DFT-HSE06 run on cubic lanthanum bismuthide (Fm-3m, cubic), r2SCAN-relaxed structure (remark: without dispersion, so weakly bound layers or chains may lie too far apart; its Fermi surface is small, so slight doping could change this greatly) finished: product of bulk resistivity and electron mean free path, ρ₀λ, for constant mean free path = 166 ×10⁻¹⁶ Ω m²
r²SCAN-D4/SMD//B3LYP-D4 run on cleavage of the Si–Si bond in the Si cluster model SiH2(OH)-Si(SiH3)3 by aqueous F⁻, 3 extra explicit H2O, [etchant] = 1 M, associative pathway (remark: this method missed its lab check) finished: Gibbs free energy of the product complex relative to the separated reactants at 25 °C = -50.3 kJ/mol
harmonic transition-state theory on r²SCAN+rVV10//rev-vdW-DF2 run on elementary step CH3N(C)CH2* + * → CH3NC* + CH2* on Ir(111) (remark: the same calculation in rev-vdW-DF2 missed its lab check on barriers; the barrier may be too low, as DFT didn't follow the whole path) finished: 200 °C forward rate constant, log10(k/s⁻¹) = 5.3, 300 °C forward rate constant, log10(k/s⁻¹) = 6.9, 400 °C forward rate constant, log10(k/s⁻¹) = 7.9, log10 of the backward rate constant in site⁻¹ s⁻¹ at 300 °C and unit coverages = 4.5
transition-state theory on r²SCAN+rVV10 run on hydroxylated (101) face of α-cristobalite (SiO2) bearing 4.9 Q³ silanols per nm², etch step (*O)3GeF + H2O(g) → (*O)2GeF(OH) + *OH (H2O breaking the Ge-O back bond; Ge in place of the reacting Si atom), simulation cell of 1.63 nm² (remark: this method missed its lab check on barriers; a higher saddle may lie on the way) finished: log10 of the reaction rate per free site in s⁻¹ from the gas phase at 1 Torr and 250 °C = -3.8, log10 of the reaction rate per free site in s⁻¹ from the gas phase at 1 Torr and 600 °C = -1.5, log₁₀ of the surface reaction rate constant k (s⁻¹) from the adsorbed state at 25 °C = -8.6, log₁₀ of the surface reaction rate constant k (s⁻¹) from the adsorbed state at 250 °C = 0.2, log₁₀ of the surface reaction rate constant k (s⁻¹) from the adsorbed state at 600 °C = 4.8
DFT-HSE06 run on diamond cubic silicon (Fd-3m, cubic), point defect Hf_i, μ_tot(q = +2) = 2 μB, μ_tot(q = +1) = 3 μB (remark: the spin is unsure) finished: (2+/+) double donor level above the valence band = 0.34 eV, (2+/+) double donor level below the conduction band = 0.80 eV [experimental value: Si (Fd-3m): defect level above the valence band 0.32 eV (single crystal, for Hf, double donor, interstitial, DLTS), defect level above the valence band 0.32 eV (for Hf, double donor, interstitial, activation energy)]
r²SCAN+rVV10 run on amorphous Al2O3 with 7.2 OH per nm², reaction [C2H5S]* + Mo(CO)6 → [C2H5S]Mo(CO)5* + CO at a full inhibitor layer of ethanethiol (bound by EtSH + OH* → C2H5S* + H2O; 4.5 per nm²), less one molecule per cell,, 1.11 nm² cell (remark: one patch of a glass that a learned potential made; the slab has a lower form) finished: Bader net atomic charge of the reacting S at the saddle point = -0.80 e, Bader net atomic charge of the reacting Mo at the saddle point = 1.43 e, Bader net atomic charge of the reacting C at the saddle point = 1.14 e
ωB97M-V/C-PCM//B3LYP-D4 run on aqueous cleavage of the Si-O bond of Si(CH=CH2)(OH)2-OSiH3 (a cluster model of a low-k film or a silane's monolayer) by HF, 3 extra explicit H2O, [etchant] = 1 M, associative pathway (remark: this method missed its lab check) finished: ΔGRC relative to isolated reactants (T = 25 °C) = 23.0 kJ/mol, Gibbs free energy of the first transition state (Si-F bond formation and 2 H transfers) relative to the separated reactants at 25 °C = 67.5 kJ/mol, relative free energy ΔG of the adduct IM1 at 25 °C (separated reactants taken as zero) = 55.7 kJ/mol, Gibbs free energy change from the separated reactants to the second intermediate, an adduct, at 25 °C = 41.9 kJ/mol, Gibbs free energy of the product complex relative to the separated reactants at 25 °C = 9.8 kJ/mol
CCSD(T)//ωB97X-D3(BJ) run on IF3 + F channel of gas-phase IF4 dissociation (remark: not checked against measurements) finished: D_0 = 1.83 eV